Simulation summary

r2SCAN+rVV10 predicts that the reaction Si-N + NH3 → Si-NH2 + H-N of one molecule with one Si-N bond in hydrogenated amorphous silicon carbonitride (SiCN:H) with 39% H (modelled as Si36N22C28H54) (lowest found in a search over such bonds) (remark: barely checked against measurements; the glass is a bond-switching model; probably about 0.2 eV too low, to judge by coupled cluster on molecules) has a transition-state energy (relative to the free gas and the empty glass) of 0.71 eV.
HSE06-D3(BJ)//r2SCAN+rVV10 gives the reaction O-H* + Si2H6 → O-SiH2(SiH3)* + H2 on amorphous Al2O3 surface bearing 7.2 OH groups per nm² (slab cell with a surface area of 1.11 nm²) (remark: r2SCAN+rVV10 missed its lab check on barriers; one patch of a glass that a learned potential made; the slab has a lower form) a transition-state energy (relative to the separated reactants) of 0.37 eV.
optB88-vdW//r2SCAN+rVV10 gives the reaction [C2H3O2]* + TiCl4 → Cl* + [C2H3O2]TiCl3 at a full inhibitor layer of acetic acid (bound by AcOH + OH* → C2H3O2* + H2O; 3.4 per nm²), less one molecule per cell, on amorphous SiO2 surface bearing 4.1 OH groups per nm² (slab cell with a surface area of 1.45 nm²) (remark: not checked against measurements; an unconfirmed saddle; one patch of a glass that a learned potential made; the slab has a lower form) a transition-state energy (relative to the separated reactants) of 0.49 eV and an activation barrier (from the adsorbed state) of 1.33 eV.
r2SCAN+rVV10 gives the reaction SiH2(g) → SiH2* (addition to dangling bonds; the Si atom bridges the two sites) at two neighbouring atoms of a step's edge (bare Si and bare Si) on otherwise H-covered Si(001)-2×1 with unrebonded SB steps (4.73 nm² cell) (remark: this method missed its lab check on barriers; a barrierless path may exist; a spin crossing wasn't calculated; a structure isn't fully relaxed) a transition-state energy (relative to the separated reactants) of -2.65 eV.
rev-vdW-DF2//r2SCAN+rVV10 predicts that the reaction O-H* + Hf(NMe2)4 → O-Hf(NMe2)3* + HNMe2 (Hf(NMe2)4 = tetrakis(dimethylamido)hafnium) at a full inhibitor layer of trimethoxy(propyl)silane (bound by Si(nPr)(OMe)3 + H* → SiC5H13O2* + CH4O; 2.5 per nm²) on amorphous HfO2 surface bearing 6.7 OH groups per nm² (slab cell with a surface area of 1.19 nm²) (remark: not checked against measurements; an unconfirmed saddle; one patch of a glass that a learned potential made) has a transition-state energy (relative to the separated reactants) of 2.19 eV, an activation barrier (from the adsorbed state) of 2.77 eV and a shift of the transition-state energy by the inhibitor (inhibited less uninhibited surface, each at its best site) of 3.86 eV.
optB88-vdW//r2SCAN+rVV10 predicts that the reaction Ru(tmm)(CO)3 → Ru(tmm)(CO)3* (between the inhibitors; Ru(tmm)(CO)3 = tricarbonyl(trimethylenemethane)ruthenium) at a full inhibitor layer of ethanol (bound by EtOH → C2H5O* + ½ H2; 5.9 per nm²), less one molecule per cell, on clean (110) facet of Mo (slab cell with a surface area of 1.54 nm²) (remark: not checked against measurements; a lower path may exist; the inhibitors move aside, over an unknown barrier; the reference layer relaxed to a lower form; the top may be a constrained point on the way into the layer) has a transition-state energy (relative to the separated reactants) of 0.91 eV and an activation barrier (from the adsorbed state) of 1.25 eV.
r2SCAN+rVV10 predicts that the reaction Ru(tmm)(CO)3 → Ru(tmm)(CO)2* + CO* (Ru(tmm)(CO)3 = tricarbonyl(trimethylenemethane)ruthenium) at a full inhibitor layer of thiophene (bound by thiophene → C4H4S*; 2.5 per nm²) on clean (0001) facet of Ru (slab cell with a surface area of 1.57 nm²) (remark: not checked against measurements; an unconfirmed saddle) has a transition-state energy (relative to the separated reactants) of -0.27 eV, an activation barrier (from the adsorbed state) of 0.59 eV and a shift of the transition-state energy by the inhibitor (inhibited less uninhibited surface, each at its best site) of 3.66 eV.
PBE0-D3(BJ) on r2SCAN+rVV10 geometries gives the reaction Si-O + CH3OH → Si-OCH3 + H-O of one molecule with one Si-O bond in organosilicate glass (SiCOH) with CH3/Si = 2/3 (Si27C18O45H54 model) (a single typical 1.62 Å bond between the attacked Si (bound to 4 O) and the leaving O (bound to 2 Si, bond angle 139°)) (remark: barely checked against measurements; the glass is a bond-switching model; probably about 0.2 eV too low, to judge by coupled cluster on molecules) a transition-state energy (relative to the free gas and the empty glass) of 1.43 eV and an activation barrier (from the molecule's lowest state beside the bond) of 1.91 eV.